At the r2SCAN on r2SCAN+rVV10 geometries level, an N atom (in C3CoNO4; bonded to O and Co, and to Si of the surface) of reacted Co(CO)3(NO) (inserted into a surface Si-Si bond) on Si(100)-(2×1), with one H on each dimer atom (coverage 0.85 per nm²) (remark: other products may be lower) shows a Bader charge of N (ground state) of -0.87 e.
At the r2SCAN+rVV10 level, the reaction Ga (adatom) + Ge (top layer) → Ga (top layer) + Ge (adatom) (incorporation of an adatom) on clean Si(001)-2×1, with its top layer of Ge (2.36 nm² cell) (remark: not checked against measurements) shows an incorporation energy (negative if favourable) of 0.01 eV.
At the r2SCAN ΔSCF on r2SCAN+rVV10 geometries level, a Br atom (bonded to Zr, and to 2 Cu of the surface; one of 2 alike) of intact adsorbed ZrBr4 on bare Cu(111) (coverage 1.14 per nm²) (remark: not checked against measurements) shows a core-level Br 3d5/2 binding-energy shift (relative to Br bonded to Zr in gaseous ZrBr4, after adding the adsorbate-free surface's work function) of -2.21 eV, an initial-state part of the Br 3d5/2 shift (relative to Br bonded to Zr in gaseous ZrBr4, after adding the adsorbate-free surface's work function) of 0.24 eV and a final-state (screening) part of the Br 3d5/2 shift (relative to Br bonded to Zr in gaseous ZrBr4, after adding the adsorbate-free surface's work function) of -2.45 eV.
At the LAK on r2SCAN geometries level, an O atom (bonded to 3 In and 1 Ga; 2.99 Å from the defect) at interstitial H (charge -1; as a hydroxyl; nearest metals Ga at 2.4 Å, In at 2.5 Å, In at 2.8 Å, In at 3.2 Å and Zn at 3.3 Å) in non-crystalline InGaZnO$_{4}$ formed by cooling at 3 kelvin per picosecond (remark: such values missed their lab check; a learned potential made the glass; it may ionize in a larger cell; metals trap two of the electrons, and in HSE06 such forms are almost never as stable as charge +1; includes a lasting rearrangement of the glass; the sign means little, as η is near 1) shows a quadrupole coupling C_Q of ¹⁷O of 1.07 MHz.